Calculated properties

r2SCAN-D4//ωB97X-D3(BJ) gives the gas-phase dissociation Sb(SiMe3)2 → Sb(SiMe3) + SiMe3 (remark: not checked against measurements) a bond cleavage energy at 0 K of 2.38 eV.

ωB97M-V//r2SCAN+rVV10 gives the reaction Mo(NMe2)3* + H2 → MoH(NMe2)2* + HNMe2 on amorphous SiO2 with 4.1 OH per nm², carrying the product of O-H* + Mo(NMe2)4 → O-Mo(NMe2)3* + HNMe2 (1.45 nm² cell) (remark: not checked against measurements; a structure isn't fully relaxed; one patch of a glass that a learned potential made; the adsorbed molecule has a nearly broken bond; the slab has a lower form) a ΔE‡ (from the adsorbed state) of 0.79 eV.

r2SCAN+rVV10 gives SiMe2(NMe2)2 adsorbed on bare Mo(110) (coverage 0.89 per nm², intact) (remark: this method missed its lab check; at best metastable, as a reacted form is lower in r2SCAN+rVV10) a ΔE<sub>ads</sub> (negative means binding) of -1.81 eV.

ωB97M-V//ωB97X-D3(BJ) predicts that gaseous CoO2 (name: cobalt dioxide) (remark: a ground state's spin is unsure; spin-contaminated) has an O 2p AO contribution to the ionized MO (vertical ionization) of 88 %, a Co 3d AO contribution to the ionized MO (vertical ionization) of 11 % and a root-mean-square radius of the orbital emptied on vertical ionisation of 1.1 Å.

PBEsol on r2SCAN geometries gives diffusion of interstitial Mn in TiC (space group Fm-3m) a local magnetic moment on Mn in the most stable configuration of 0.75 μB.

LAK on r2SCAN geometries predicts that a Ga atom (bonded to 4 O; 3.33 Å from the defect) at interstitial H (charge -1; as H on metal; nearest metals Zn at 1.6 Å, Zn at 1.6 Å, In at 2.7 Å, Zn at 3.1 Å and Zn at 3.2 Å) in amorphous indium gallium zinc oxide with an atomic ratio of In:Ga:Zn = 1:3:6 (remark: such values missed their lab check; a learned potential made the glass; usually not the lowest form at this charge; includes a lasting rearrangement of the glass) has a C_Q(⁷¹Ga) of -22.2 MHz.

RPBE//r2SCAN+rVV10 gives the reaction HCl(g) → Cl(surface) + 1/2 H2(g) on Cl/Ag(100) with 18.1 Cl atoms nm⁻² adsorbed on the originally clean surface (1.33 nm² cell) (remark: r2SCAN+rVV10 missed its lab check; a rebuilt layer, which a real surface needn't reach) an average reaction energy from zero to this coverage of -0.08 eV.

HSE06 on r2SCAN geometries gives glide on (111) with slip vector 1/6[11-2] in GaP (space group F-43m) (in the glide set, under 2% tensile biaxial strain in the plane) (remark: not checked against measurements) an unstable stacking energy, atoms relaxed only perpendicular to the fault plane of 1328 mJ/m² and a GSFE at full slip (normal relaxation only) of 49.1 mJ/m².

r2SCAN+rVV10 gives an inhibitor layer of butylamine (bound by BuNH2 → C4H11N*) on amorphous Si<sub>3</sub>N<sub>4</sub> with 4.3 NH<sub>2</sub> and 4.3 NH per 100 Å² of surface (1.16 nm² cell) (remark: this method missed its lab check on layers' densities and losses; another form might fill its gaps; one patch of a glass that a learned potential made; sensitive to the site; the slab has a lower form) a saturation density of molecules, until sites are exhausted or further molecules bind over 0.5 eV more weakly than the first of 1.7 molecules per nm².

DD-r2SCAN gives the C<sub>i</sub> defect in monoclinic HfO<sub>2</sub> (net spin 0 μB at charge +4 and 1 μB at charge +3, in a metastable form at charge +3) (remark: one charge is never the lowest (negative U); from an extrapolated curve; such values missed their lab check) a reorganization energy in charge state +3, from the optimized geometry of charge state +4 of 1.13 eV and an electron–phonon coupling strength (Huang–Rhys factor) in charge state +3, from the geometry of charge state +4 of 34.

ωB97M-V//r2SCAN+rVV10 predicts that SiH4 adsorbed on bare wurtzite ZnO(10-10) (coverage 0.75 per nm², reacted: split into SiH3 (on O) and H (on Zn), 1 Si-H bond opened) (remark: not checked against measurements; other products may be lower) has an energy change on reactive adsorption of the gas-phase molecule (negative if exothermic) of -1.69 eV.

DD-RSH-CAM gives Cd on W's site in 2H-WSe2 (space group P63/mmc) a closest cadmium–selenium distance, charge state +1 of 2.68 Å, a Cd off-site displacement, q = +1 of 0.16 Å, a closest cadmium–selenium distance, charge state 0 of 2.68 Å, a Cd off-site displacement, q = 0 of 0.17 Å, a closest cadmium–selenium distance, charge state -1 of 2.67 Å and a Cd off-site displacement, q = -1 of 0.11 Å.

ωB97M-V/SMD//B3LYP-D4 with no outer waters predicts that the aqueous conversion of [HfF3(H2O)5]⁺ (dodecahedral, singlet) to [HfF3(H2O)4]⁺ (capped trigonal prismatic, singlet) (balanced by liquid water) (remark: not checked against measurements; a structure keeps a stray imaginary mode) has a standard free energy change ΔG° at 25 °C of 3.4 kJ/mol.

r2SCAN+rVV10//rev-vdW-DF2 gives hydrogen adatom on CH<sub>3</sub>-precovered rhodium (111) (6.0 × 10¹⁴ CH<sub>3</sub> per cm²) (1.01 nm² cell) (remark: the same calculation in rev-vdW-DF2 missed its lab check on clean surfaces; the search may have missed a lower arrangement of the layer; the slab's lower magnetic state isn't used) an E<sub>f</sub> [reference species: H<sub>2</sub>(g)] of -0.54 eV and a ΔΔE_ads vs. clean surface (positive = weaker binding) of 0.10 eV.

r2SCAN-D4/SMD//B3LYP-D4 predicts that SiF<sub>2</sub>-Si bond cleavage on model Si(100) (edge of a Si10 cage, H caps, etchant: F⁻, solvent: water) (3 further explicit waters, etchant at 1 mol/L, associative path) (remark: this method missed its lab check) has a largest free energy barrier at 25 °C measured from the reactants or any preceding minimum of 44.6 kJ/mol and a log10(k<sub>Eyring</sub>/s⁻¹) per bond at 25 °C with 1 mol/L etchant of 5.0.

r2SCAN (VASP) gives nickel interstitial at an intrinsic-type stacking fault with (111) fault plane in Ge (space group Fd-3m) (charge 0) a Q<sub>Bader</sub>(Ni), lowest-energy fault site of -0.1 e, a d<sub>min</sub>(Ni–Ge) at the minimum-energy site in the fault of 2.402 Å, a Q<sub>Bader</sub>(Ni), far from the fault of -0.1 e, a shortest Ni–Ge bond length far from the fault of 2.405 Å and a V<sub>rel</sub> (far from the fault) of 7.3 Å3.

HSE06 on r2SCAN geometries predicts that the antiphase boundary on (110) in SiC (space group F-43m) (after sliding sideways from the ideal structure, under 2% compressive biaxial strain in the plane, repeated every 30 Å) (remark: not checked against measurements; a shift away from the gap comes only from the repetition; not converged with the faults' spacing) has a calculated bandgap narrowing of 0.645 eV, a valence band maximum relative to that of the perfect crystal of 0.688 eV and a conduction band minimum relative to that of the pristine bulk of 0.043 eV.

ωB97M(2)//PBE0-D3(BJ) gives the gas-phase reaction Ga(NEt2)3 + H2O → Ga(NEt2)2(OH) + HNEt2 (remark: not checked against measurements; the reactants first form a complex; the barrier from the reactants' complex may be much higher) a one-step enthalpic barrier at 298 K, measured from the isolated reactants of -24.7 kJ/mol.

DFT (r2SCAN) gives O_i in a TaN(001)/a-SiO<sub>2</sub>/TaN(001) stack with 4.0 extra O atoms/nm² (3.3 Å inside the electrode from interface 1, 8.0×10¹³ per cm²) (remark: one site in one model; not checked against measurements) an E<sub>f</sub> at the electrode's E<sub>F</sub> (O<sub>2</sub> molecule reference) of -1.42 eV.

DFT (r2SCAN) gives ferroelectric Pca21-phase HfO<sub>2</sub> with uncompensated V_O (1.56% of O sites) ((111) film at 0% biaxial strain, Hf32O63 cell, single domain, axis 1 the long one and 3 along the polarization as counted from fluorite) (remark: not checked against measurements) an e<sub>33</sub> of -1.37 C/m2, an e<sub>31</sub> of -1.70 C/m2, an e<sub>32</sub> of -1.42 C/m2, an e<sub>15</sub> of -0.26 C/m2 and an e<sub>24</sub> of 0.63 C/m2.

ωB97M(2)//PBE0-D3(BJ) gives the gas-phase reaction Sn(NMe2)4 → Sn(NMe2)3 + NMe2 (remark: not checked against measurements) a bond dissociation enthalpy at 298 K of 243.9 kJ/mol.

hybrid DFT (HSE06) predicts that the Fe<sub>Si</sub> defect in Si (charge -1, 1 unpaired electron) (remark: rough, as its electronic state depends on the k-points) has a Fe-Si bond length (3 nearest Si atoms) of 2.33 Å, a radial force constant k<sub>r</sub> between Fe and each of its 3 nearest Si neighbours of 5.7 eV/Å², a d(Fe–Si) for the 4th nearest Si atom of 2.33 Å and a Fe–Si stretching force constant for the 4th nearest Si atom of 6.7 eV/Å².

DFT (r2SCAN) gives an O atom (bonded to 5 Zn at 2.02 to 2.30 Å) in amorphous gallium zinc oxide with an atomic Ga:Zn ratio of 1:5 (defect-free, quenched sample 1) (remark: such values missed their lab check; a learned potential made the glass) a ¹⁷O NMR quadrupolar coupling parameter C_Q of -1.69 MHz and an asymmetry η<sub>Q</sub> of the quadrupole coupling tensor of 0.76.

r2SCAN + a Boltzmann size-effect model predicts that Pd<sub>2</sub>In<sub>3</sub> (space group P-3m1) (averaged over orientations, single crystal with fully diffuse surfaces) (remark: not checked against measurements; its bulk resistivity comes from a calculation that missed its lab check) has an electrical resistivity at T = 295 K for a square cross-section interconnect line with 5 nm width of 39.7 uOhm cm, an electrical resistivity at T = 295 K for a square cross-section interconnect line with 10 nm width of 24.3 uOhm cm, an electrical resistivity at T = 295 K for a square cross-section interconnect line with 20 nm width of 16.5 uOhm cm and an electrical resistivity at T = 295 K for a square cross-section interconnect line with 50 nm width of 11.8 uOhm cm.

HSE06 (partly with r2SCAN force constants) + Boltzmann transport (3- and 4-phonon and isotope scattering) gives ZnTe (space group F-43m) (300 K, relaxation-time approximation) a MFP at the 10% point of the phonon thermal conductivity accumulation function of 21 nm, a MFP at the 50% point of the phonon thermal conductivity accumulation function of 420 nm and a MFP at the 90% point of the phonon thermal conductivity accumulation function of 2300 nm.

RPBE//rev-vdW-DF2 gives the SiH(ads) layer on C49-TiSi<sub>2</sub>(021) (Si-term., a < c < b) (1.36 nm² cell) (remark: not checked against measurements) an E<sub>form</sub> per adsorbate (mean, 0.7 nm⁻², reference states SiH<sub>4</sub>(g), H<sub>2</sub>(g)) of -0.37 eV, an E<sub>form</sub> per adsorbate (mean, 2.2 nm⁻², reference states SiH<sub>4</sub>(g), H<sub>2</sub>(g)) of -0.35 eV, an E<sub>form</sub> per adsorbate (mean, 3.7 nm⁻², reference states SiH<sub>4</sub>(g), H<sub>2</sub>(g)) of -0.24 eV, an E<sub>form</sub> per adsorbate (mean, 5.9 nm⁻², reference states SiH<sub>4</sub>(g), H<sub>2</sub>(g)) of -0.16 eV, an E<sub>form</sub> per adsorbate (mean, 7.4 nm⁻², reference states SiH<sub>4</sub>(g), H<sub>2</sub>(g)) of -0.15 eV and an E<sub>form</sub> per adsorbate (mean, 9.6 nm⁻², reference states SiH<sub>4</sub>(g), H<sub>2</sub>(g)) of -0.07 eV.

r2SCAN+rVV10 predicts that a single Ru adatom on Co(0001) with a quarter monolayer of C (remark: this method missed its lab check on metal adatoms; the adatom is metastable, as it's lower once it enters or rearranges the surface; the added element's arrangement is assumed) has an adatom binding energy relative to the free atom (negative = bound) of -6.705 eV.

transition-state theory with Eckart tunneling on r2SCAN-D4//ωB97X-D3(BJ) predicts that the gas-phase reaction Si(CH3)3(NHSi(CH3)3) + Si(NH2)4 → Si(CH3)3(NH2) + Si(CH3)3(NHSi(NH2)3) (second reactant: a molecular model of an amino group; surface modeled: silicon nitride) (remark: not checked against measurements; part of the path wasn't followed, so the barrier may be higher) has a decadic logarithm of the reaction rate constant in cm³ per molecule per second at 100 °C in the high-pressure limit of -35.4, a decadic logarithm of the reaction rate constant in cm³ per molecule per second at 200 °C in the high-pressure limit of -31.6, a decadic logarithm of the reaction rate constant in cm³ per molecule per second at 300 °C in the high-pressure limit of -29.1 and a decadic logarithm of the reaction rate constant in cm³ per molecule per second at 400 °C in the high-pressure limit of -27.3.

r2SCAN on r2SCAN+rVV10 geometries gives an S atom (in F3S; bonded to 3 F, and to Ru of the surface) of reacted SF6 (split into F3S (on Ru) and 3 × F (on Ru)) on bare Ru(0001) (coverage 0.99 per nm²) (remark: other products may be lower) a ground-state Bader charge of S of 2.01 e, a Bader charge of S with the core hole (hole charge included) of 1.32 e and a core-hole-induced increase in the adsorbate's Bader electron count (overestimates CT) of 1.10.

r2SCAN+rVV10 predicts that w-Al<sub>0.75</sub>Sc<sub>0.25</sub>N with 8.33% P on the anion sublattice (stress-free, one quasi-random Al36Sc12P4N44 cell, single domain) (remark: not checked against measurements) has an e<sub>33</sub> of 2.19 C/m2, an e<sub>31</sub> of -0.61 C/m2, an e<sub>15</sub> of -0.21 C/m2 and an e31,f piezoelectric coefficient of a substrate-clamped film of -1.59 C/m2.

rev-vdW-DF2//r2SCAN+rVV10 predicts that the reaction O-H* + Mo(NMe2)4 → O-Mo(NMe2)3* + HNMe2 (Mo(NMe2)4 = tetrakis(dimethylamido)molybdenum) at a full inhibitor layer of bis(dimethylamino)dimethylsilane (bound by SiMe2(NMe2)2 + H* → SiC4H12N* + C2H7N; 1.8 per nm²) on a-Al<sub>2</sub>O<sub>3</sub> with a surface OH coverage of 7.2 per nm² (1.11 nm² cell) (remark: not checked against measurements; from a constrained structure, not a true saddle; one patch of a glass that a learned potential made; the slab has a lower form) has an E<sub>TS</sub> − E(separated reactants) of 0.87 eV, a ΔE‡ (from the adsorbed state) of 1.43 eV and a ΔE‡ shift of the TS level by the inhibitor (inhibited − uninhibited, best site on each) of 1.77 eV.

r2SCAN+rVV10 gives one H2O molecule in amorphous hydrogenated silicon nitride (SiN:H) with 20 atomic percent hydrogen (simulation cell Si<sub>44</sub>N<sub>62</sub>H<sub>26</sub>) (at one cell's lowest site, centred 2.13 Å from the nearest atom of the undisturbed glass, closest contact H to N 1.90 Å, at rest) (remark: the glass is a bond-switching model; for the intact gas, which may also react with the glass) a harmonic vibrational frequency of the guest's 7th highest mode with the glass atoms frozen of 190 cm^-1, a harmonic vibrational frequency of the guest's 8th highest mode with the glass atoms frozen of 140 cm^-1 and a harmonic vibrational frequency of the guest's 9th highest mode with the glass atoms frozen of 90 cm^-1.